First-principles data

Calculations on CuNiO2 (Pmmm) with r²SCAN (remark: doubtful) yield a ΔH_f of -0.87 eV atom⁻¹.